Simulation summary

r2SCAN + spin-orbit coupling predicts that hexagonal TmCuGe in P6$_3$/mmc (remark: The undoped crystal's own electrons and holes change the coefficient by 10 μV/K or more up to 10²¹ per cm³ at 300 K, up to 10²¹ at 600 K and up to 10²¹ at 900 K, and the second set's often at heavier doping and lower temperature too. Those values, of which some even have their sign reversed, hang on the overlap, and on giving electrons and holes the same relaxation time. r2SCAN can close a real gap. In the DFT code and without spin-orbit coupling, HSE06 gives these bands no gap) has a undoped Seebeck coefficient (300 K) of -12 μV/K, a undoped Seebeck coefficient (600 K) of -24 μV/K and a undoped Seebeck coefficient (900 K) of -32 μV/K. r2SCAN gives BiIn3Te2 in I4/mmm a superconducting temperature at other mu star (0.10) of 2.1 K and a superconducting temperature at other mu star (0.16) of 0.91 K. HSE06 + spin-orbit coupling gives electrons in Au3P11 in Cm a Seebeck coefficient at 600 K (doping 1e+18 per cm³) of -621 μV/K, a Seebeck coefficient at 600 K (doping 1e+19 per cm³) of -424 μV/K, a Seebeck coefficient at 600 K (doping 1e+20 per cm³) of -233 μV/K and a Seebeck coefficient at 600 K (doping 1e+21 per cm³) of -75 μV/K. r2SCAN+rVV10 gives rhombohedral MgIn$_4$SnSe$_8$ in R3m (calculated at 300 K) (remark: metallic, and in good metals electrons carry most of the heat; the lattice part leaves out scattering by electrons, so may be too high) a lattice thermal conductivity (a) of 1.3 W/(m K), a lattice thermal conductivity (b) of 1.3 W/(m K) and a lattice thermal conductivity (c) of 1.3 W/(m K). HSE06 + spin-orbit coupling predicts that holes in cubic Pd$_3$TlH in Pm-3m has a Seebeck coefficient at 300 K (doping 1e+18 per cm³) of 8 μV/K, a Seebeck coefficient at 300 K (doping 1e+19 per cm³) of 8 μV/K, a Seebeck coefficient at 300 K (doping 1e+20 per cm³) of 8 μV/K and a Seebeck coefficient at 300 K (doping 1e+21 per cm³) of 8 μV/K. r2SCAN gives monoclinic VB$_3$ in C2/m a plasma energy of 3.1 eV, a root mean square Fermi speed of 0.38 ×10⁶ m/s, a coupling weighted logarithmic mean phonon energy of 54 meV, a coupling weighted root mean square phonon energy of 64 meV, a lambda times mean square phonon energy of 880 meV² and a phonon energy below which half of lambda lies of 54 meV. r2SCAN + spin-orbit coupling predicts that electrons in orthorhombic GaF$_3$ in Cmcm has a highest power factor over relaxation time (300 K) of 3.0 ×10¹⁰ W/(m K² s), a highest power factor over relaxation time (600 K) of 8.4 ×10¹⁰ W/(m K² s) and a highest power factor over relaxation time (900 K) of 15 ×10¹⁰ W/(m K² s). r2SCAN+rVV10 and r2SCAN gives tetragonal ZnGaAlTe$_4$ in I-4 a largest shear thickness coupling k2 of 0.2 %, a largest clamped film e31f of 0.09 C/m² and a largest harvesting figure of 0.08 GPa.